phonons alone in PBEsol, at 300 K run on Sm2Pd4Ga3 (Cmce, no. 64) finished: electron mean free path λ (300 K) = 2.44 nm
the Boltzmann equation for a metal (on r2SCAN's electron-phonon coupling, with PBEsol's spin-orbit correction) run on L12 YPt3 (Pm-3m, no. 221) finished: electron mean free path λ (300 K) = 9.2 nm, phonon-limited electrical resistivity at room temperature = 17.54 μΩ-cm, line resistivity at 8 nm linewidth and 300 K (square cross-section, r2SCAN with any spin-orbit coupling correction) = 29.2 μΩ-cm, Drude relaxation time at room temperature (r2SCAN, with any spin-orbit correction) = 13.3 fs, resistivity along the most resistive direction divided by that along the least resistive (r²SCAN, any spin-orbit correction included) = 1.00, r2SCAN electron-phonon resistivity at room temperature in the lowest-resistivity direction, including any SOC correction = 17.54 μΩ-cm
phonons alone in r2SCAN, at 300 K run on Th3P4-type La3Se4 finished: electron mean free path λ (300 K) = 0.9 nm, phonon-limited electrical resistivity at room temperature = 355.24 μΩ-cm [experiment: resistivity = 360 μΩ cm (cubic, 300 K)]
phonons alone in PBEsol, at 300 K run on Dy2Hg3Sn3 (Pmmm) finished: electron mean free path λ (300 K) = 6.5 nm
the Boltzmann equation for a metal (on r2SCAN's electron-phonon coupling, with PBEsol's spin-orbit correction) run on Sc2BiS (R-3m, no. 166) finished: electron mean free path λ (300 K) = 3.4 nm, phonon-limited electrical resistivity at room temperature = 59.10 μΩ-cm, line resistivity at 8 nm linewidth and 300 K (square cross-section, r2SCAN with any spin-orbit coupling correction) = 62.2 μΩ-cm, Drude relaxation time at room temperature (r2SCAN, with any spin-orbit correction) = 7.3 fs, resistivity along the most resistive direction divided by that along the least resistive (r²SCAN, any spin-orbit correction included) = 2.82, r2SCAN electron-phonon resistivity at room temperature in the lowest-resistivity direction, including any SOC correction = 46.40 μΩ-cm
phonons alone in r2SCAN, at 300 K run on Heusler ScNi2Al finished: electron mean free path λ (300 K) = 7.3 nm, phonon-limited electrical resistivity at room temperature = 13.32 μΩ-cm
the Boltzmann equation for a metal (on r2SCAN's electron-phonon coupling, with PBEsol's spin-orbit correction) run on Cu4Au5 (I4/mmm) finished: electron mean free path λ (300 K) = 19.9 nm, phonon-limited electrical resistivity at room temperature = 6.01 μΩ-cm, line resistivity at 8 nm linewidth and 300 K (square cross-section, r2SCAN with any spin-orbit coupling correction) = 20.8 μΩ-cm, Drude relaxation time at room temperature (r2SCAN, with any spin-orbit correction) = 18.8 fs, resistivity along the most resistive direction divided by that along the least resistive (r²SCAN, any spin-orbit correction included) = 1.03, r2SCAN electron-phonon resistivity at room temperature in the lowest-resistivity direction, including any SOC correction = 5.88 μΩ-cm
phonons alone in PBEsol, at 300 K run on Ti2Rh6H (Fm-3m, no. 225) finished: electron mean free path λ (300 K) = 10.5 nm
phonons alone in PBEsol, at 300 K run on Sr2Pd2Cd (Immm) finished: electron mean free path λ (300 K) = 15.4 nm
phonons alone in PBEsol, at 300 K run on V4C3 (Cmmm, no. 65) finished: electron mean free path λ (300 K) = 4.6 nm
phonons alone in PBEsol, at 300 K run on Ta3SiC (Cmcm) finished: electron mean free path λ (300 K) = 5.0 nm
phonons alone in PBEsol, at 300 K run on η2-CuAl finished: electron mean free path λ (300 K) = 26.8 nm